Calculated properties

At the HSE06 hybrid DFT level, Ir on Al's site in wurtzite AlN (P63mc) (charge +1, spin 1/2, about C1 symmetry, nucleus: N with 3 Al at 1.89 to 1.92 Å and 1 Ir at 1.98 Å, 1.98 Å from the atom with the most spin) shows a ¹⁴N isotropic hyperfine coupling constant of 1.47 MHz, a ¹⁴N anisotropic hyperfine constant b (A∥ = a + 2b) of 4.59 MHz, a ¹⁴N quadrupole coupling constant e²qQ/h of 3.57 MHz, an asymmetry parameter η of 0.17, a spin density integrated over the atom's Voronoi cell of 0.077 electrons and an integrated s spin density inside the atomic PAW sphere of 0.001 electrons. According to HSE06 hybrid DFT, the point defect Mo$_\text{i}$ in GaN (charge +1, spin 1/2, about C3v symmetry, nucleus: N with 4 Ga at 1.93 to 2.07 Å and 1 Mo at 2.36 Å, 2.36 Å from the atom with the most spin, mean of 3 alike) has a ¹⁴N isotropic hyperfine coupling constant of -3.08 MHz, a ¹⁴N anisotropic hyperfine constant b (A∥ = a + 2b) of 0.55 MHz, a ¹⁴N quadrupole coupling constant e²qQ/h of 0.54 MHz, an asymmetry parameter η of 0.04, a spin density integrated over the atom's Voronoi cell of 0.008 electrons and an integrated s spin density inside the atomic PAW sphere of -0.001 electrons.